## 4H-silicon carbide (P6_3mc, No. 186), S incorporated on the C sublattice complexed with vanadium incorporated on the Si sublattice, 4H polytype, charge +2, spin 1/2, on the quasi-cubic site of C and the quasi-cubic site of Si, about Cs symmetry, nucleus: C with 4 Si at 1.86 to 1.89 Å, 4.01 Å from the atom with the most spin, mean of 2 alike
r2SCAN on HSE06 geometries results
remark: in a test radical the isotropic part was over 25% off the all-electron value
isotropic ¹³C hyperfine coupling a: 9.04 MHz
axial ¹³C hyperfine coupling b (A∥ = a + 2b): 1.11 MHz

## carbon (C) (Fd-3m, No. 227), Y_C, charge +2, spin 3/2, about C3v symmetry, nucleus: C with 4 C at 1.51 to 1.57 Å and 1 Y at 2.39 Å, 1.51 Å from the atom with the most spin, mean of 3 alike
r2SCAN on HSE06 geometries results
remark: the ground state is unsure; in a test radical the isotropic part was over 25% off the all-electron value
isotropic ¹³C hyperfine coupling a: -3.70 MHz
axial ¹³C hyperfine coupling b (A∥ = a + 2b): 0.88 MHz

## h-BN (P63/mmc), C on B's site next to a vacancy of N, at the measured lattice, charge -1, spin 1/2, about C1 symmetry, nucleus: C with 2 B at 1.55 to 1.71 Å and 1 N at 1.60 Å, part of the defect and with the most spin
PBEsol on HSE06 geometries results
remark: this charge is never the stable one
isotropic ¹³C hyperfine coupling a: 49.8 MHz
axial ¹³C hyperfine coupling b (A∥ = a + 2b): 50.4 MHz
net spin on the atom (in its Voronoi cell): 0.536 electrons

## diamond cubic Si (Fd-3m), C on Si's site next to In on Si's site, charge 0, spin 1/2, about Cs symmetry, nucleus: C with 3 Si at 1.94 to 1.95 Å and 1 In at 2.31 Å, part of the defect, 4.17 Å from the atom with the most spin
HSE06 hybrid DFT results
remark: the cell is far too small for this state
isotropic ¹³C hyperfine coupling a: -0.83 MHz
axial ¹³C hyperfine coupling b (A∥ = a + 2b): 1.26 MHz
net spin on the atom (in its Voronoi cell): 0.008 electrons
net p spin on the atom (in its PAW sphere): 0.005 electrons

## alpha-Al2O3 (R-3c), C on O's site next to Ca on Al's site, charge -1, spin 1, about C1 symmetry, nucleus: C with 3 Al at 1.91 to 2.08 Å and 1 Ca at 2.34 Å, part of the defect and with the most spin
HSE06 hybrid DFT results
isotropic ¹³C hyperfine coupling a: 25.3 MHz
axial ¹³C hyperfine coupling b (A∥ = a + 2b): -35.6 MHz
net spin on the atom (in its Voronoi cell): 1.497 electrons
net s spin on the atom (in its PAW sphere): 0.034 electrons
net p spin on the atom (in its PAW sphere): 0.775 electrons